DFT results

Task: estimate the PBEsol+D3 result for L12-ordered Au3Cu.
Answer: theoretical band gap 0.00 eV
Measurements on it find a band gap of 0 eV (ordered L1_2, metallic, no gap).

Task: estimate the HISS result for an isolated sheet of monoclinic HfTaS2Se2 (Cm) (1-layer-thick film).
Answer: theoretical band gap 0.00 eV

Q: What does LAK give for the (001) surface of GeSi2 (Pmna) (11.0 Å film, hydrogen-capped)?
A: The theoretical band gap is 1.41 eV.

Q: What does r²SCAN give for the (110) surface of Ba2AuP (Fm-3m) (13.8 Å film)?
A: The theoretical band gap is 0.74 eV.

Q: What does HSE give for a (110) slab of orthorhombic Ni2Zr2Ge3 (Cmcm) (7.6 Å thin film)?
A: The theoretical band gap is 0.00 eV.

Task: estimate the HSE result for a (110) slab of tetragonal Ti4FeRh (P4/mmm) (8.5 Å thin film).
Answer: theoretical band gap 0.00 eV

Q: What does B1WC give for trigonal HgZnTe2 (P3m1)?
A: The theoretical band gap is 0.95 eV.

Task: estimate the HSE result for a (11-20) slab of trigonal W2C (P-31m) (7.8 Å thin film).
Answer: theoretical band gap 0.00 eV
Measurements on bulk W2C (hexagonal) find a band gap of 0 eV (a metal, no gap).

Q: What does HSE give for a (100) slab of tetragonal RbKCaH4 (I4mm) (8.8 Å thin film)?
A: The theoretical band gap is 4.02 eV.

Q: What does HSE give for monoclinic BaSrGeAs2 (P21)?
A: The theoretical band gap is 1.00 eV.

Q: What does r²SCAN give for monoclinic Sr5CaO6 (C2/m)?
A: The theoretical band gap is 3.79 eV.

Q: What does HSE12s give for a (11-20) slab of trigonal ThCu2P2 (P-3m1) (5.9 Å thin film)?
A: The theoretical band gap is 0.46 eV.